{"compound": "wurtzite AlN", "system": "Li-B pair (Li_Al–B_Al), charge -1, spin 1/2, about C1 symmetry, nucleus: N with 1 B at 1.67 Å and 3 Al at 1.93 to 1.94 Å, 2.5 Å from the atom with the most spin", "method": "DFT-HSE06", "principal ¹⁴N hyperfine value (smallest in size) [MHz]": 10.2, "principal ¹⁴N hyperfine value (middle in size) [MHz]": 10.2, "principal ¹⁴N hyperfine value (largest in size) [MHz]": 24.5, "core-polarization part of the isotropic ¹⁴N hyperfine coupling [MHz]": -4.47}
{"compound": "BN", "space_group": "F-43m", "system": "Sb on B's site, neutral", "method": "r²SCAN + T-matrix", "remark": "not checked against measurements", "lowest resonant phonon-scattering frequency (sharp or broad, from the scattering phase shifts) [THz]": 5.3}